Calculated properties

PO adsorbed on the Ir(111) surface by rev-vdW-DF2 (remark: this method missed its lab check) => formation energy relative to H₂O(g), PH₃(g) and H₂(g) -2.22 eV
Ni(CH3CH(CH3)NC(CH2)NCH(CH3)CH3)(iPr-amd) adsorbed on Si-terminated NiSi2(111), iPr-amd: N,N'-diisopropylacetamidinate by rev-vdW-DF2 (remark: this method missed its lab check) => reaction energy to form it from solid nickel and gaseous CH₄, NH₃ and H₂ 11.61 eV
CH2 adsorbed on Mo(111) by rev-vdW-DF2 (remark: this method missed its lab check) => formation energy relative to CH₄(g) and H₂(g) 0.50 eV
SiH3 adsorbed on Ru(0001) by r2SCAN+rVV10//rev-vdW-DF2 (remark: the same calculation in rev-vdW-DF2 missed its lab check) => formation energy relative to SiH₄(g) and H₂(g) -2.98 eV
O interstitial in amorphous In-Zn-O (In:Zn = 1:3), at a site where it rests at charge 0 as a peroxide ion, with O bonded to Zn at 1.95 Å, In at 2.21 Å, and O bonded to Zn at 1.95 Å, Zn at 2.06 Å, Fermi level at the conduction band minimum, against ½O2 by HISS (remark: a learned potential made the glass; not checked against measurements, and a related check on crystals missed; one site in one model) => energy required to form the defect in charge state 0 0.41 eV
an interstitial O2 molecule in amorphous In-Ga oxide (In:Ga = 1:2), at a site beside a void where it rests at charge 0 as a triplet O2 molecule, with O bonded to no metal, and O bonded to no metal, Fermi level at the conduction band minimum, against O2 gas by HISS (remark: a learned potential made the glass; not checked against measurements, and a related check on crystals missed; without dispersion; one site in one model) => energy required to form the defect in charge state 0 1.18 eV
CH₂* on γ-TiAl(110) with Al termination by rev-vdW-DF2 (remark: this method missed its lab check) => formation energy relative to CH₄(g) and H₂(g) 0.49 eV
SiHCl/C49-TiSi₂(021) (Si-terminated, a < c < b) by RPBE//rev-vdW-DF2 (remark: the same calculation in rev-vdW-DF2 missed its lab check) => formation energy relative to SiH₄(g), HCl(g) and H₂(g) -0.95 eV
Pt(PF3)2 adsorbed on Si-terminated PtSi(011) (axes b < a < c) by optB88-vdW//rev-vdW-DF2 (remark: the same calculation in rev-vdW-DF2 missed its lab check) => reaction energy to form it from solid platinum and gaseous HF, PH₃ and H₂ -5.54 eV
Zr(N(CH3)2)2Cp adsorbed on Si-terminated ZrSi2(021) (axes c < a < b) by optB88-vdW//rev-vdW-DF2 (remark: the same calculation in rev-vdW-DF2 missed its lab check) => reaction energy to form it from solid zirconium and gaseous CH₄, NH₃ and H₂ 4.99 eV
substitutional hydrogen on an oxygen site, H_O, in amorphous indium gallium zinc oxide (In:Ga:Zn = 5:1:3), site-averaged, Fermi level at the conduction band minimum (n-type limit), ½O₂ and ½H₂ references by HSE06 (relaxed in HSE06) (remark: a learned potential made the glass; not checked against measurements; some of its traps are shallow in r2SCAN, and may ionise in a larger cell) => energy required to form the defect in charge state -1 4.86 eV
CH3CCHC(CH3)O adsorbed on Al/Rh-terminated RhAl(110) by r2SCAN+rVV10//rev-vdW-DF2 (remark: the same calculation in rev-vdW-DF2 missed its lab check) => formation energy relative to CH₄(g), H₂O(g) and H₂(g) 4.95 eV